Cu(111) (one adatom), reaction CuCl(PMe3)* → CuCl(PMe3)(g) at the added Cu atom (originally bonded to 3 Cu), 1.37 nm² slab cell by rev-vdW-DF2//r2SCAN+rVV10 (remark: not checked against measurements) => etch product desorption energy 1.66 eV
diamond cubic Si (space group Fd-3m), vacancy of Si next to interstitial Li, net spin 2 μB at charge -1 and 1 μB at charge -2 by HISS (remark: the spin is unsure; this method missed its lab check) => transition level ε(2−/−) measured from the VBM 1.24 eV, transition level ε(2−/−) measured down from the CBM 0.18 eV
Sc-N bond breaking by F⁻(aq) in ScN modeled as a Sc(OH)$_{2}$(H$_{2}$O)-NHSc(OH)$_{2}$(H$_{2}$O) cluster, 3 extra explicit H2O, [etchant] = 1 M, incoming ligand coordinates to the metal first by ωB97M-V/SMD//B3LYP-D4 (remark: this method missed its lab check; includes the metal's uptake of water; the metal may hold too few waters; forms with a further bridge, which can be much lower, were left out) => electronic energy ΔE of the prereaction complex referenced to the free reactants -131.1 kJ mol⁻¹, electronic energy of transition state 1 (scandium–fluorine bond formation) referenced to the infinitely separated reactants -115.0 kJ mol⁻¹, electronic energy of the intermediate (bond intact, new non-water ligand on the metal) relative to separated reactants -175.0 kJ mol⁻¹, ΔE(TS2, Sc–N cleavage + H transfer) vs. separated reactants -125.4 kJ mol⁻¹, relative electronic energy of the product complex (separated reactants set to zero) -205.3 kJ mol⁻¹
NiAl (space group Pm-3m), in uniaxial strain normal to (100), lateral lattice held by r2SCAN meta-GGA (remark: run without spin, though a magnetic state lies lower at the highest stress) => dilatation at 18% applied strain in tension 18.0 %